Simulation summary

Formula  Space group  Functional  Result
Rb4O  P2/c  DFT-r2SCAN  300 K resistivity of 8-nm-wide square nanowires from r2SCAN, corrected for spin-orbit interaction where applicable 45.6 μΩ cm; electron Drude lifetime τ$_D$ at room temperature from r2SCAN, with spin–orbit correction if any 51.6 fs; phonon-limited resistivity at 77 K from the Ziman formula (r2SCAN, including any spin-orbit correction) 3.88 μΩ cm; plasma frequency (r2SCAN, with any SOC correction) 2.24 eV; (1/ρ)(dρ/dT) of the phonon-limited resistivity at room temperature in r2SCAN with any SOC correction 0.350 % per K; maximum-to-minimum directional resistivity ratio 1.94
NaAgGa$_2$Te$_4$  I$\bar{4}$2m  DFT-HSE06  theoretical band gap 0.95 eV